First-principles data

## a single Rh adatom on Rh(111) with Zn in a quarter of its top layer
PBEsol results
remark: the added element's arrangement is assumed
nearest-neighbor Rh distance at the saddle point of the minimum-barrier hop: 2.36 Å
Δz from the clean surface's topmost atom, at the saddle point of the hop with the lowest activation energy: 1.68 Å
q_Bader at the saddle point of the easiest hop: -0.09 e
size of the adatom's Hirshfeld spin moment at the activated state of the easiest hop: 0.00 Bohr magnetons